First-principles data

[r2SCAN shifted to the HSE06 gap + SOC] Rb3(B12H12)At (R-3m): direct absorption onset at α = 1 μm⁻¹ = 4.64 eV, calculated absorption threshold measured from the band-gap energy = 0.09 eV, direct absorption onset at α = 10 μm⁻¹ = 5.69 eV, optical absorption coefficient for vertical transitions at a wavelength of 589 nm = 0.00 per μm, ideal solar cell efficiency for a 0.5 μm thick absorber with direct absorption only = 0.0 %
[r2SCAN+rVV10] Cs2SrInSb2 (Ibam): CIELAB lightness L* = 63, colour parameter a* = -1, b* value = 0.00, C*ab = 1